Calculated properties

Task: estimate the RPBE result for a neutral S monovacancy (V_{S}) (site 4 of 8) in MoWZr2S8 in #156 (36-atom cell, from the pure elements) (remark: doubtful: it includes the strain energy of another functional's geometry).
Answer: defect formation energy 3.04 eV

Task: estimate the GGA-PBE result for a neutral Si monovacancy (V_{Si}) (site 4 of 5) in Si5Ge4Sn in #44 (50-atom cell, from the pure elements).
Answer: defect formation energy 0.75 eV

Q: What does r2SCAN+D4 give for a neutral Ga-on-Al antisite in AlGaO3 in R3c (40-atom cell, from the pure elements)?
A: The defect formation energy is 3.16 eV.

Q: What does GGA-PBEsol give for a neutral native As interstitial (As_{i}) in Al4As3P in #215 (64-atom cell, from the pure elements)?
A: The defect formation energy is 3.22 eV.

Q: What does r2SCAN+rVV10 give for a neutral Pb-on-Se antisite in Pb3S2Se in Immm (30-atom cell, from the pure elements) (remark: doubtful: it includes the strain energy of another functional's geometry)?
A: The defect formation energy is 3.04 eV.

Task: estimate the MACE-MPA-0 (machine-learned potential) result for a neutral Sc monovacancy (V_{Sc}) in CsCl-type CuSc (32-atom cell, Cu-rich).
Answer: defect formation energy 1.75 eV

Q: What does r2SCAN+D3(BJ)-ATM give for a neutral O monovacancy (V_{O}) (site 2 of 6) in GaAl3O6 in #8 (30-atom cell, from the pure elements) (remark: doubtful: it includes the strain energy of another functional's geometry)?
A: The defect formation energy is 6.50 eV.

Task: estimate the r²SCAN result for a neutral Ti monovacancy (V_{Ti}) in Al6WTi in #65 (32-atom cell, from the pure elements).
Answer: defect formation energy 2.44 eV

Task: estimate the r2SCAN+rVV10 result for a neutral Al antisite on the P site (Al_{P}) (site 3 of 3) in AlGa5P3As3 in #1 (36-atom cell, from the pure elements) (remark: doubtful: it includes the strain energy of another functional's geometry).
Answer: defect formation energy 3.19 eV

Q: What does GGA-PBE give for a neutral Se-on-S antisite (site 1 of 3) in Cd4S3Se in P3m1 (32-atom cell, from the pure elements) (remark: doubtful: it includes the strain energy of another functional's geometry)?
A: The defect formation energy is 0.18 eV.

Q: What does WC give for a neutral O monovacancy (V_{O}) in α-cristobalite SiO2 (24-atom cell, O-rich) (remark: doubtful: it includes the strain energy of another functional's geometry)?
A: The defect formation energy is 5.01 eV.

Task: estimate the r²SCAN result for a neutral P monovacancy (V_{P}) (4-fold site) in InBP2 in #156 (36-atom cell, from the pure elements).
Answer: defect formation energy -0.05 eV